- Cr3RhN in Pm-3m: DFT (r2SCAN) vibrational free energy (50 K) 51 meV/atom, vibrational free energy (100 K) 49 meV/atom, vibrational free energy (200 K) 36 meV/atom, vibrational free energy (298 K) 13 meV/atom, vibrational free energy (600 K) -94 meV/atom, vibrational free energy (1000 K) -294 meV/atom